DFT results

When ordered Mg0.375Zn0.625Te (Pmm2) (Pmm2 ordering, 58% unlike pairs) is calculated with PET-MAD-S 1.6 (machine-learned potential), the volume is 30.4 Å³/atom.
When magnesite (CMgO3) (+3.6% uniaxial strain parallel to [11-20]) is calculated with HSE06@PBE, the theoretical band gap is 7.09 eV.
When ordered Ga0.5Al1.5O3 (Cm) (+2% uniaxial strain parallel to [100]) is calculated with GGA-PBE, the hole mass (harmonic mean over directions) is 4.275 m_e, the energy relative to the unstrained cell is 2.004 meV/atom and the uniaxial stress, positive in tension is 3.405 GPa.
When N2SiZn (R-3m) ((0001) plane strained biaxially by -3%, remaining dimensions unchanged) is calculated with SevenNet-l3i5 (machine-learned potential), the energy relative to the unstrained cell is 40.70 meV/atom and the mean in-plane stress, positive in tension is -26.42 GPa.
When Ga4NP3 (P-4m2) ([100]–[001] shear strain: +4.5%) is calculated with r²SCAN, the hole mass (harmonic mean over directions) is 0.236 m_e, the energy relative to the unstrained cell is 8.905 meV/atom and the shear stress is 3.578 GPa.
When an ultrathin sheet of MoSe4Ta (uniaxially strained in-plane by -3%, normal to a shortest lattice vector) is calculated with rev-vdW-DF2, the work function is 5.62 eV.
We ran GGA-PBE on CaIn4La3 (I4mm) and found that its density of states at the Fermi level is 0.995 states/eV per atom.
We ran PET-OMat-S (machine-learned potential) on La4NiOS6 (P63mc) and found that its volume is 21.9 Å³/atom.
We ran r²SCAN on Li6MnO4 (P42/nmc) and found that its net magnetic moment is 0.46 μB/atom.
We ran PET-OMat-S+D3(BJ) (machine-learned potential) on I3Y (P-31m) and found that its formation energy is -1.76 eV/atom. Experiment gives I3Y (R-3) a formation enthalpy of -1.55 eV/atom (298 K).
We ran MACE-MPA-0 (machine-learned potential) on ordered ZnSn0.5Si0.5O3 (R3) and found that its volume is 10.6 Å³/atom.
We ran GGA-PBEsol on TaNbN2 (Imm2) (+2.4% biaxial strain in the (001) plane, other dimensions held) and found that its mean distance to the nearest neighbour is 2.240 Å, its shortest distance from Nb to its first shell of neighbours is 2.239 Å and its longest distance from Nb to its first shell of neighbours is 2.264 Å.
We ran GGA-PBEsol on Ba2RuTaO6 (P4/mmm) (+2.4% biaxial strain in the (001) plane) and found that its density of states within about 0.2 eV of the Fermi level is 0.301 states/eV per atom, its spin polarisation near the Fermi level is -38.27 %, its largest spin moment on one atom is 0.876 μB, its energy relative to the unstrained cell is 17.38 meV/atom and its mean in-plane stress, positive in tension is 8.618 GPa.
We ran GGA-PBEsol on AgCuIn4 (I422) ((110) plane strained biaxially by -3%, remaining dimensions unchanged) and found that its mean distance to the nearest neighbour is 2.752 Å, its shortest distance from Cu to its first shell of neighbours is 2.592 Å and its longest distance from Cu to its first shell of neighbours is 2.854 Å.
When MoSb2 (Pnnm) is calculated with GGA-PBE, the formation energy is 0.19 eV/atom.
We ran PET-OMat-S (machine-learned potential) on Sr3PBi (P-6m2) (remark: without LO-TO splitting) and found that its highest zone-center phonon frequency is 226 cm-1.